First-principles data

1. SnNi5As2, thin film exposing the (001) face, about 11 Å thick, orientation given in the ordered crystal's axes, with phosphorus in place of the outermost arsenic: AM05 DOS within ~0.2 eV of EF 0.656 states/eV per atom